First-principles data

AlAs$_4$CuSi$_2$ (I$\bar{4}$) by r2SCAN with spin-orbit coupling => overall proportion of VBM spin polarization along one axis from r2SCAN 50 %, r2SCAN spin splitting at the conduction band minimum 0.000 meV, linear spin-splitting coefficient at the conduction band minimum (r2SCAN) 0.03 eV Å, Rashba contribution to the spin texture at the conduction band edge (r2SCAN) 0.00 %, valence-band-edge valley splitting calculated with r²SCAN 0.000 meV